DFT results

[a mean-field microkinetic model on optB88-vdW//rev-vdW-DF2 (worse than guessing on published processes)] rhodium thermal ALD on the Rh(211) surface by alternating Rh(acac)(CO)2 and H2O pulses, doses: 10 Pa for 2 s then 100 Pa for 10 s, with 5 s purges, acac: acetylacetonate (remark: this model missed its lab check; every site acts as a step edge in the model; the precursor already loosens a ligand as it lands; the model has no sink for the precursor's carbon, so any that stays limits growth; saturation is unsure, as dense layers rebuild the surface; self-limited growth, with solid C favoured): net Rh growth per cycle (100 °C) = 0.43 atoms/nm²